Calculations on Ga-Gd co-doped wurtzite AlN with 16.7% Ga and 16.7% Gd on the cation sites (unstressed, one Al32Ga8Gd8N48 SQS, uniform polarity inversion across the flat-layer hexagonal state) with DFT (r2SCAN) yield a c-axis spontaneous polarization, half the polarization change on switching of 121.1 μC/cm².
With DFT (r2SCAN), we obtain for o-Hf0.5Zr0.5O2 (Pca2₁, polar) ((101) film, +3% biaxial strain, Hf16Zr16O64 SQS cell, homogeneous polarization switching via the tetragonal phase) (remark: not checked against measurements; the tetragonal structure is distorted) a c-axis spontaneous polarization, half the polarization change on switching of 38.5 μC/cm².